| Crystal | Symmetry | System | Functional | Remark | Result |
|---|---|---|---|---|---|
| LiC₁₂ | #191 | - | GFN1-xTB (tight binding) | - | average volume per atom 9 Å3/atom |
| MoWS₂Te₂ | #187 | - | PBE+D3(BJ) | - | a-axis lattice constant 3.308 angstrom; cell parameter along the c axis 12.98 angstrom; crystallographic density Dx 8.091 g/cm3; mean nearest-neighbour distance 2.567 angstrom; shortest center-to-vertex distance in the Te coordination polyhedron 2.690 angstrom; longest Te–X distance (X = first-shell neighbor) 2.690 angstrom |
| FePd₂PtNi₄ | #99 | +2.25% uniaxial strain parallel to [001] | PBE | - | net spin moment 0.8 Bohr magnetons per atom |
| InGa₃N₃Sb | #156 | (0001) biaxial strain, ε = -1% | rev-vdW-DF2 | - | electronic density of states near the Fermi level (within about 0.2 eV) 0.128 states/eV per atom; elastic strain energy 3.131 meV atom⁻¹; half-trace of the in-plane stress tensor (compression negative) -3.072 GPa |
| germanium(II) telluride | - | 2D form, -1% in-plane biaxial strain | HSE03 | - | calculated lowest direct bandgap 0.748 eV |
| FeBr2 | - | sheet, on the lattice of CuBr2 | PBEsol | doubtful | electronic density of states near the Fermi level (within about 0.2 eV) 1.379 states/eV per atom |
| NaSbF4 | R-3m | - | RPBE | - | calculated bandgap energy 3.7 eV |
| YInAlN₃ | #12 | - | r2SCAN | - | calculated lowest direct bandgap 2.268 eV |